First-principles data

Within rVV10, a two-dimensional (2D) nanosheet of ordered InSe0.75S0.25 [P2/m, no. 10] (thickness 1 layer) (remark: doubtful) is found to have a CBM depth below vacuum of 4.85 eV.
the intermetallic Pd4Ag3 (001) surface [I4/mmm, no. 139] (slab thickness = 14.0 Å) was studied in r2SCAN+D3(BJ)-ATM, where its density of states N(E) averaged over approximately EF ± 0.2 eV equals 0.773 states/eV per atom.
Within PBEsol+DMFT, orthorhombic CaVO3 is found to have a largest screened d-shell local moment in the paramagnetic phase of 0.416 μB and an instantaneous d-shell moment (maximum over sites) of 1.573 μB.
A two-dimensional (2D) nanosheet of InAlS3 (indium aluminum sulfide) [Cmc21, no. 36] (2L) was studied in r2SCAN+rVV10, where its ionization potential equals 7.16 eV.
Cd5ZnS4Se2 [Pmm2, no. 25] was studied in PET-OMat-S (machine-learned potential), where its ΔHf equals -0.65 eV per atom.
the intermetallic V4WIr5 (110) surface [P4/mmm, no. 123] (slab thickness = 7.7 Å) was studied in hybrid DFT (HSE06), where its WF equals 4.88 eV.
Within DFT-LDA, Nb substituting for Bi (next to 3 S) in Bi3Te2S [P-3m1] (1 in 18) (remark: doubtful: the moment doesn't fit the electron count, so bands are partly filled on this k-mesh) is found to have a net μ_spin per cell of 1.784 μB and a maximum site-projected spin moment of 0.798 μB.
The neutral S_{i} defect in BSF [Amm2, no. 38] (24-atom supercell, referenced to the pure elements) was studied in DFT-LDA (remark: doubtful: it includes the strain energy of another functional's geometry), where its defect formation enthalpy ΔHf equals 0.54 eV.
Within DFT (PBEsol), the ordered Mg0.4Zn0.6Se0.8Te0.2 (11-20) surface [R3m, no. 160] (slab thickness = 6.2 Å) is found to have a CBM depth below vacuum of 3.59 eV.
Within DFT (r2SCAN), the S_{Br} defect in Cs2HfBrI5 [I4mm, no. 107] (sublattice concentration 1/4) is found to have a lattice parameter along the a axis of 8.307 Å, a c-axis lattice parameter of 11.50 Å, an average distance from the impurity site to its closest neighbour of 2.288 Å and a relative change in volume per atom of -0.958 %.
A neutral Ge-on-Cu antisite (4-fold site) in Y2Cu3GaGe4 [P-4m2] (30-atom cell) was studied in DFT (r2SCAN), where its avg. 1NN radial relaxation around the defect (+ outward, − inward) equals 0.086 Å and its maximum displacement of a host atom from its unrelaxed position equals 0.124 Å.
The Ti_{Sc} defect in ScInGaN3 (scandium indium gallium nitride) [P-3m1, no. 164] (sublattice concentration 1/8) was studied in hybrid DFT (HSE06) (remark: doubtful: the run may have ended in a false, metastable or unconverged electronic or spin state), where its calculated widest band gap in the vicinity of the Fermi level equals 2.106 eV, its calculated energy gap between occupied and unoccupied states equals 0.000 eV, its net μ_spin per cell equals 0.500 μB and its maximum site-projected spin moment equals 0.309 μB.
intermetallic Zr2Zn3 [Fdd2, no. 43] was studied in DFT (PBEsol), where its ΘD (elastic) equals 354.2 K.
the intermetallic LaScAl2 (110) surface [P4/mmm, no. 123] (slab thickness = 12.5 Å) was studied in DFT-LDA, where its WF equals 3.51 eV.
ordered Hf0.75Zr0.25SSe [P2/m, no. 10] was studied in DFT-LDA, where its calculated widest band gap in the vicinity of the Fermi level equals 0.382 eV and its calculated energy gap between occupied and unoccupied states equals 0.382 eV.
the ordered Hf0.5Zr0.5Sb0.5As0.5 (11-20) surface [P-3m1, no. 164] (slab thickness = 3.9 Å) was studied in DFT (r2SCAN), where its WF equals 4.61 eV.
Within PBEsol+D3, the ordered In0.5Al0.5Sb (100) surface [P-4m2, no. 115] (slab thickness = 20.2 Å) is found to have an ionization potential of 4.49 eV.
The neutral V_{Fe} defect (site 3 of 3) in intermetallic Ti4Fe3Pd [P4/mmm, no. 123] (32-atom supercell, referenced to the pure elements) was studied in DFT (r2SCAN) (remark: doubtful), where its defect formation enthalpy ΔHf equals 1.35 eV.
Within hybrid DFT (HSE06), the intermetallic PtAu3 (110) surface [P4/mmm, no. 123] (slab thickness = 8.1 Å) is found to have a calculated E_gap of 0.00 eV.
Within SevenNet-0 (machine-learned potential), intermetallic LaYMg2Cd4 [P4/mmm, no. 123] is found to have a bulk modulus K of 50 GPa.
Sc2Ga3AlN6 (scandium gallium aluminum nitride) [C2/m, no. 12] was studied in hybrid DFT (HSE06), where its calculated E_gap equals 2.94 eV.
The Si_{Se} defect in stannite-type copper cadmium tin selenide (sublattice concentration 1/16) was studied in hybrid DFT (HSE06), where its calculated energy gap between occupied and unoccupied states equals 0.000 eV.
The Al_{Hg} defect in ordered Cd0.25Hg0.25Zn0.5Te [Cm, no. 8] (sublattice concentration 1/4) was studied in DFT (PBEsol), where its calculated widest band gap in the vicinity of the Fermi level equals 0.415 eV and its calculated energy gap between occupied and unoccupied states equals 0.000 eV.
Within r2SCAN+rVV10, a two-dimensional (2D) nanosheet of In2SiS2Se [P-1, no. 2] (2L) (remark: doubtful) is found to have an effective mass of electrons of 0.75 m₀.
The (110) surface of Ti2Ni3Si4 [Cmce] (4.7 Å film) was studied in DFT (PBEsol), where its density of states N(E) averaged over approximately EF ± 0.2 eV equals 0.826 states/eV per atom.
Within hybrid DFT (HSE06), RbKPt2O4 [Amm2] (remark: doubtful: it includes the strain energy of another functional's geometry) is found to have a ΔHf of -0.90 eV per atom.
Within r2SCAN+SOC, the (110) surface of BaLa3 [P4/mmm] (13.1 Å film) is found to have a WF of 2.52 eV.
Within MACE-MPA-0 (machine-learned potential), intermetallic Sc3Co2Zn [P4/mmm, no. 123] is found to have a ΔHf of -0.37 eV per atom.
intermetallic LaPdRh3Hg [R3m, no. 160] was studied in DFT (PBEsol), where its ΔHf equals -0.33 eV per atom.
the Na2CdSTe (11-20) surface [P3m1, no. 156] (slab thickness = 4.6 Å) was studied in DFT-LDA, where its CBM depth below vacuum equals 2.65 eV.
Within r2SCAN+SOC, a neutral Zn-on-Cd antisite (site 2 of 2) in CdZnSeTe [I212121] (32-atom cell, from the pure elements) (remark: doubtful: it includes the strain energy of another functional's geometry) is found to have a defect formation enthalpy ΔHf of 0.01 eV.
Within DFT (PBEsol), the neutral V_{Cd} defect in KAgCdS2 (potassium silver cadmium sulfide) [P2/c, no. 13] (30-atom supercell, referenced to the pure elements) is found to have a defect formation enthalpy ΔHf of 2.40 eV.